LDA run on As2Sb2Se3Te3 (space group Cm) finished: DOS near E_F (about ±0.2 eV) = 0.070 states/eV per atom
LDA run on iron(II) sulfide (FeS) (space group P4/nmm) finished: DOS near E_F (about ±0.2 eV) = 0.536 states/eV per atom, ⟨v_F⟩ = 3.097 10⁵ m/s
AM05 run on tetragonal WSi2 (space group I4/mmm), (110) surface, 9.0 Å film finished: DOS near E_F (about ±0.2 eV) = 0.463 states/eV per atom
PBE run on Nb5CN4 (space group I4/m), (110) surface, 14.8 Å film finished: DOS near E_F (about ±0.2 eV) = 0.395 states/eV per atom
PBEsol run on molybdenum disilicide (MoSi2), (100)-oriented slab, approximately 8 Å thick finished: DOS near E_F (about ±0.2 eV) = 0.575 states/eV per atom
PBE run on (100)-oriented Li3Mo2AlO6 surface (space group C2/m), t_film = 4.5 Å finished: DOS near E_F (about ±0.2 eV) = 0.705 states/eV per atom
LDA run on WMo (space group Imma), (010) surface, 4.4 Å film finished: DOS near E_F (about ±0.2 eV) = 0.982 states/eV per atom
PBE run on (0001)-oriented Co3Ga surface (space group P6_3/mmc), t_film = 8.1 Å finished: DOS near E_F (about ±0.2 eV) = 1.201 states/eV per atom, spin polarization near the Fermi level = -71.46 %, largest local magnetic moment (spin contribution) = 1.583 μB
LDA run on SnGe (space group P63mc) finished: DOS near E_F (about ±0.2 eV) = 0.045 states/eV per atom
LDA run on nickeline (nickel arsenide), (10-10) facet, t_film = 12.6 Å finished: DOS near E_F (about ±0.2 eV) = 0.642 states/eV per atom
PBE run on (100)-oriented LaAgAl3 surface (space group I4mm), t_film = 6.6 Å finished: DOS near E_F (about ±0.2 eV) = 0.559 states/eV per atom
PBEsol run on (100)-oriented ZrSnTe surface (space group P4/nmm), t_film = 6.2 Å (remark: doubtful) finished: DOS near E_F (about ±0.2 eV) = 0.918 states/eV per atom
PBE run on fluorite-type LaH2 (space group Fm-3m), (110) surface, 4.0 Å film finished: DOS near E_F (about ±0.2 eV) = 0.437 states/eV per atom
PBE run on ordered TiSi0.5Ge0.5 (space group C2/m) finished: DOS near E_F (about ±0.2 eV) = 0.521 states/eV per atom
rev-vdW-DF2 run on (010)-oriented HfTaNbC3 surface (space group Imm2), t_film = 9.0 Å finished: DOS near E_F (about ±0.2 eV) = 0.239 states/eV per atom
vdW-DF-cx run on (0001)-oriented Cu3Sn surface (space group P6_3/mmc), t_film = 8.5 Å finished: DOS near E_F (about ±0.2 eV) = 0.272 states/eV per atom